Computed values

formula & symmetry & functional & result \\
\hline
I$_{2}$Rb & No. 2 & rev-vdW-DF2 & computed least direct gap 1.07 eV \\
Ta3Ru4Ga & Im-3m & r²SCAN & energy of formation -0.43 eV/atom \\